Calculations on BeMnO2 (I-42d) with r2SCAN yield a formation energy per atom of -2.38 eV atom⁻¹. Calculations on PbAl2O(BO3)2 (R32) with HSE06 yield a formation energy per atom of -2.56 eV atom⁻¹. With r2SCAN+U, we obtain for CoPd3Cl8 (R-3m) a formation energy per atom of -0.70 eV atom⁻¹. Calculations on Be11C4N2 (I4/mmm) with r2SCAN yield a formation energy per atom of -0.52 eV atom⁻¹. Calculations on Li3Mn2Cu2P3 (I4mm) with r2SCAN yield a formation energy per atom of -0.53 eV atom⁻¹. With r2SCAN0, we obtain for LuYCl6 (Amm2) a formation energy per atom of -2.63 eV atom⁻¹. Calculations on Ca4Ti3O10 (I4/mmm) with PBE yield a formation energy per atom of -3.07 eV atom⁻¹. In experiments on Ca4Ti3O10 (Pbca), the formation enthalpy is -5671.7 kJ/mol (298 K). Calculations on RbLiBr2 (Cmcm) with r2SCAN+rVV10 yield a formation energy per atom of -1.86 eV atom⁻¹.